Calculated properties

MgZnSe₂ (#115) / r²SCAN / calculated electronic band gap 2.4 eV